Calculated properties

Within DFT-PBEsol, chalcopyrite silver aluminum selenide (space group No. 122) is found to have a Voigt–Reuss–Hill shear modulus of 17.87 GPa, a Hill-averaged Young's modulus of 48.94 GPa, a second-order elastic constant C$_{11}$ of 80.67 GPa, a second-order elastic constant C$_{12}$ of 55.14 GPa, a second-order elastic constant C$_{13}$ of 54.33 GPa and a second-order elastic constant C$_{33}$ of 73.18 GPa.
Ga$_3$AlP$_2$SbAs (space group No. 1) was studied in PET-OMat-S (machine-learned potential), where its bulk elastic modulus equals 62 GPa.
LaPdGaN (space group No. 129) was studied in SCAN+rVV10, where its density of states within about 0.4 eV of the Fermi energy equals 0.322 states/eV per atom.
WCo$_7$Rh (space group No. 44) was studied in DFT-r2SCAN, where its average volume per atom equals 11.7 Å^3/atom.
Within HSE06+BSE, the (11$\bar{2}$0) face of ScSH (space group No. 187) (5.2 Å film) is found to have a lowest direct exciton binding energy of 0.720 eV.
Within HISS, the (100) surface of HfNbTi2O8 (space group Cmmm) (9.9 Å film) is found to have a theoretical energy band gap of 0.00 eV.
Cu$_2$HgGeTeS$_3$ (space group No. 8) was studied in HSE12 (remark: doubtful: it includes the strain energy of another functional's geometry), where its mixing enthalpy with respect to I$\bar{4}$2m Cu$_2$HgGeS$_4$ and I$\bar{4}$2m Cu$_2$HgGeTe$_4$ equals 28.91 meV/atom.
Within TASK, a (010)-oriented film of MgOsO$_4$ (about 13 Å thick ({110} on the underlying tetragonal axes)) is found to have an E$_{vac}$ − E$_F$ of 5.78 eV.
Within DFT (LDA), the (110) face of Sc$_3$Zn$_2$Ga (space group No. 123) (9.3 Å film) (remark: doubtful: it includes the strain energy of another functional's geometry) is found to have a surface energy per unit area of 1.54 J/m².
Within BLYP, a neutral Nb interstitial in SrNbIr2Al (space group I-4m2) (25-atom cell, from the pure elements) (remark: doubtful: it includes the strain energy of another functional's geometry) is found to have an E$_{form}$ of 3.10 eV.
Within DFT-PBEsol, Li incorporated on the Cu sublattice ($\mathrm{Li_{Cu}}$) (site 2 of 3) in Pd$_4$NiCu$_3$ (space group No. 123) (1 in 12) is found to have a density of states within about 0.4 eV of the Fermi energy of 0.958 states/eV per atom, a spin polarization near the Fermi level of -32.69 %, a net spin magnetisation per cell of 5.764 μB and a largest on-site spin moment of 0.869 μB.
Within DFT-PBEsol, RaSr2NiO5 (space group Immm) is found to have a magnetization M of 0.02 μB per atom.
Within DFT-r2SCAN, Ir incorporated on the Co sublattice ($\mathrm{Ir_{Co}}$) in Ta$_2$Co (space group No. 140) (1 in 8) is found to have a lattice parameter a of 6.116 Å, a c-axis length of 4.992 Å, a ⟨d⟩ from the doped site to its 10 NNs of 2.645 Å and a per-atom volume change ΔV/V$_0$ of 1.756 %.
Within DFT-HSE06, the (010) surface of LiP (space group P21/c) (9.8 Å film) (remark: doubtful: it includes the strain energy of another functional's geometry) is found to have a surface energy per unit area of 0.84 J/m².
Hf$_2$TaTiO$_8$ (space group No. 21) was studied in DFT-r2SCAN, where its ΔE$_f$ equals -3.52 eV per atom.
Zr$_2$Ti$_5$NiSi$_8$ (space group No. 6) was studied in DFT-PBEsol, where its density of states within about 0.4 eV of the Fermi energy equals 0.538 states/eV per atom.
Mo incorporated on the Ti sublattice ($\mathrm{Mo_{Ti}}$) in Ti$_2$Ru (space group No. 139) (1 in 18) was studied in DFT-r2SCAN, where its density of states within about 0.4 eV of the Fermi energy equals 0.836 states/eV per atom.
Within PET-OMat-S (machine-learned potential), AuAg5Zn6 (space group Cmmm) (remark: without LO-TO splitting) is found to have a highest phonon wavenumber at q = 0 (without LO–TO splitting) of 164 cm-1.
Within MS-PBEl, ZrSnSe$_4$ (space group No. 36) is found to have a hole effective mass (harmonic mean over directions) of 0.466 m₀.
The (010) surface of MgHgS2 (space group Cm) (8.2 Å film) was studied in DFT-PBEsol, where its electron affinity χ equals 4.33 eV.
Within DFT-r2SCAN, Zn incorporated on the Ga sublattice ($\mathrm{Zn_{Ga}}$) in Sc$_{10}$Ga$_3$As$_3$ (space group No. 189) (1 in 6) is found to have a ΔE$_{sub}$ of 1.12 eV.
Within DFT-PBEsol, the (10$\bar{1}$0) face of PrAgPb (space group No. 186) (8.4 Å film) (remark: not the ground state) is found to have a mean nearest-neighbour distance of 2.981 Å, a z$_{max}$ − z$_{min}$ of the slab's atomic positions of 7.102 Å and a min. internuclear distance of 2.882 Å.
Within DFT-PBEsol, a neutral vacant La site ($\mathrm{Va_{La}}$) in La$_2$Pd$_4$ZnAl$_3$ (space group No. 21) (30-atom cell, from the pure elements) is found to have an E$_{form}$ of 3.69 eV.
Within DFT-HSE06, ordered CdS$_{0.8}$Se$_{0.2}$ (space group No. 82) is found to have a lattice parameter a of 9.385 Å, a c-axis length of 5.938 Å, a mass density of 4.885 g/cm³, a mean nearest-neighbour distance of 2.559 Å and a min. internuclear distance of 2.548 Å.